- Mg2Cd2SeTe3 (Amm2): PBEsol+D3(BJ) (remark: doubtful: it includes the strain energy of another functional's geometry) energy of mixing from Cd4SeTe3 and Mg4SeTe3 in the Amm2 structure 3.571 meV/atom